Calculated properties

According to HSE06, W3Ti [#40] (remark: doubtful) has an electronic density of states near the Fermi level (within about 0.2 eV) of 0.692 states/eV per atom. At the r2SCAN+D3(BJ) level, Cs2CaH2F2 [I4/mmm] shows a total (electronic + ionic) dielectric constant of 7.3. At the GGA-PBEsol level, sodium ozonide [#44] shows a lowest q = 0 optical phonon frequency ν_opt (minus sign if imaginary) of 162.8 1/cm. At the MN15 level, Te2Se [#160] (-2.4% (0001) biaxial strain) shows a computed electronic band gap of 1.74 eV. At the PBEsol+DMFT level, Nb3As [Pm-3n] shows a largest long-lived d-shell local moment in the paramagnetic state of 0.108 μ_B, an instantaneous d-shell moment (maximum over sites) of 1.723 μ_B and a quasiparticle mass renormalisation of 1.100. According to optB86b-vdW, BaMgIn2Ge [#44] has a formation energy per atom of -0.41 eV per atom. According to GGA-PBEsol, Au2AgAl [P4/mmm] (remark: without LO-TO splitting) has a highest-frequency Γ mode without LO–TO splitting of 254 1/cm. According to PET-OMat-S (machine-learned potential), In3GaPSb3 [#160] (at 1.5 gigapascals) has an average volume per atom of 31.3 Å³/atom. According to LDA, ScBr2I [#12] has a reciprocal of the direction-averaged inverse hole effective mass of 0.654 m0. According to GGA-PBEsol, Ca2MgTe3 [#9] has an average volume per atom of 39.5 Å³/atom. At the GGA-PBEsol level, Ba6HfO8 [Fm-3m] shows a computed electronic band gap of 2.57 eV. According to PET-OMat-S (machine-learned potential), InZrCu4 [F-43m] has a bulk elastic modulus of 121 GPa. According to AM05, LaPd2Ga [#166] has an electronic density of states near the Fermi level (within about 0.2 eV) of 0.546 states/eV per atom and a Fermi velocity averaged over the Fermi surface of 5.380 10⁵ m/s. According to GGA-PBEsol, BaPt2As2 [#139] has a lowest q = 0 optical phonon frequency ν_opt (minus sign if imaginary) of 89.22 1/cm, a phonon contribution to the basal-plane electrical resistivity at room temperature of 18.30 μΩ-cm, a phonon-limited resistivity along the c axis at room temperature of 36.77 μΩ-cm, an electron-phonon mass enhancement parameter λ of 0.531 and a mean free path l_e of conduction electrons at room temperature of 6.646 nm. At the AM05 level, HfNb3CN2 [#44] shows an electronic density of states near the Fermi level (within about 0.2 eV) of 0.449 states/eV per atom. According to PET-MAD-S 1.6 (machine-learned potential), Al4PAsSb2 [R3m] has an elastic tensor component C44 of 31.67 GPa, an isotropic Poisson ratio (VRH) of 0.265, an empirical Vickers hardness estimate of 5.114 GPa, a polycrystalline longitudinal sound velocity of 5.327 km s⁻¹, a transverse acoustic velocity v_T in polycrystalline form of 3.014 km s⁻¹ and an elastic-constant Debye temperature T_D of 339.2 K. According to HSE06, Mg2Y2Ag3Au [#107] has a bulk elastic modulus of 65 GPa. According to r2SCAN+D3(BJ), lithium tetraselenophosphate [#121] has a total (electronic + ionic) dielectric constant of 7.1. At the HISS level, AgCuZnSiTe4 [#82] shows a bulk elastic modulus of 51 GPa. According to r2SCAN+rVV10, ZrCuGe2 [P4/nmm] has an average volume per atom of 16.3 Å³/atom. At the optPBE-vdW level, CrMn2Ni [#123] (+0.75% [100] uniaxial strain) (remark: doubtful) shows a total magnetic moment per atom of 1.09 μB/atom. According to rVV10, stibnite (antimony sulfide) (+1.5% (001) biaxial strain) has a strain-induced change in total energy of 2.157 meV atom⁻¹ and an average in-plane stress (tensile positive) of 0.886 GPa. At the DD-RSH-CAM level, Bi2STeF2 [#156] shows a computed electronic band gap of 2.05 eV. At the HSE06 level, YNiSi [#129] shows a bulk elastic modulus of 103 GPa. Experiment gives LaFeO3 (orthorhombic perovskite, Pnma) a saturation moment per atom of 0.0088 μB (single crystal, in a saturating field, weak ferromagnetic moment of canted antiferromagnet, bulk). At the BEEF-vdW level, lanthanum orthoferrite [#74] shows a total magnetic moment per atom of 0.72 μB/atom. According to SG4, In5Al2Sb7 [#119] (remark: doubtful: it includes the strain energy of another functional's geometry) has a formation energy per atom of -0.01 eV per atom. At the r²SCAN level, Ba3ZnN2O [P4/mmm] shows a lowest q = 0 optical phonon frequency ν_opt (minus sign if imaginary) of 53.46 1/cm. At the HISS level, LaYGa2 [#123] shows an average volume per atom of 24.7 Å³/atom. According to MS-PBEl, HfTeSe [C2/m] (+1.5% biaxial strain in the (100) plane, other dimensions held) (remark: doubtful: the gap is so narrow that the bands may be crossed or inverted) has a computed electronic band gap of 0.13 eV. At the PET-OMAD-S (machine-learned potential) level, SrCa4CdTe6 [#12] shows a Voigt–Reuss–Hill shear modulus of 23.04 GPa, a Young's modulus (Voigt–Reuss–Hill average) of 58.61 GPa, an isotropic Poisson ratio (VRH) of 0.272, a polycrystalline longitudinal sound velocity of 3.844 km s⁻¹, a transverse acoustic velocity v_T in polycrystalline form of 2.151 km s⁻¹ and an elastic-constant Debye temperature T_D of 226.2 K. At the GGA-PBEsol level, Sr3Al2As4 [#15] (under biaxial strain of +1.5% in the (100) plane, other dimensions fixed) (remark: without LO-TO splitting) shows a highest-frequency Γ mode without LO–TO splitting of 333 1/cm. At the HSE06 level, Mg2IrCuN2 [#47] shows an electronic density of states near the Fermi level (within about 0.2 eV) of 0.113 states/eV per atom.